{"compound": "CH₂ + O → CH + OH reaction with all species adsorbed on Ru(10-11)", "method": "r2SCAN+rVV10//rev-vdW-DF2", "remark": "the same calculation in rev-vdW-DF2 missed its lab check", "activation barrier from the separately adsorbed reactants [eV]": 1.13}